{"compound": "Cd3ZnTe4", "space_group": "I-42m", "system": "temperature: 300, bands: hse06, carriers: electrons, doping: 19", "method": "r2SCAN's bands fitted to HSE06's (with spin-orbit coupling)", "HSE06+SOC band gap of the bands used [eV]": 1.43}
{"compound": "calcite-type InBO3", "system": "temperature: 300, bands: hse06, carriers: holes, doping: 19", "method": "r2SCAN's bands fitted to HSE06's (with spin-orbit coupling)", "HSE06+SOC band gap of the bands used [eV]": 4.70}
{"compound": "ZnBe4S5", "space_group": "P21", "method": "r2SCAN's bands fitted to HSE06's (with spin-orbit coupling)", "HSE06+SOC band gap of the bands used [eV]": 4.77}
{"compound": "AgScTe2", "space_group": "R-3m", "system": "temperature: 600, bands: hse06, carriers: electrons, doping: 19", "method": "r2SCAN's bands fitted to HSE06's (with spin-orbit coupling)", "HSE06+SOC band gap of the bands used [eV]": 0.73}
{"compound": "InTiTaO6", "space_group": "P42nm", "system": "temperature: 300, bands: hse06, carriers: holes, doping: 19", "method": "r2SCAN's bands fitted to HSE06's (with spin-orbit coupling)", "HSE06+SOC band gap of the bands used [eV]": 3.90}
{"compound": "GeP2", "space_group": "Pmc21", "system": "temperature: 300, bands: hse06, carriers: holes, doping: 19", "method": "r2SCAN's bands fitted to HSE06's (with spin-orbit coupling)", "HSE06+SOC band gap of the bands used [eV]": 2.00}
{"compound": "LiCu3O2", "space_group": "R-3m", "system": "temperature: 300, bands: hse06, carriers: holes, doping: 19", "method": "r2SCAN's bands fitted to HSE06's (with spin-orbit coupling)", "HSE06+SOC band gap of the bands used [eV]": 2.54}
{"compound": "2H-PbI2", "space_group": "P-3m1", "system": "temperature: 300, bands: hse06, carriers: electrons, doping: 19", "method": "r2SCAN's bands fitted to HSE06's (with spin-orbit coupling)", "HSE06+SOC band gap of the bands used [eV]": 2.01}
{"compound": "La2AsH3", "space_group": "P-3m1", "system": "temperature: 300, bands: hse06, carriers: holes, doping: 19", "method": "r2SCAN's bands fitted to HSE06's (with spin-orbit coupling)", "HSE06+SOC band gap of the bands used [eV]": 1.48}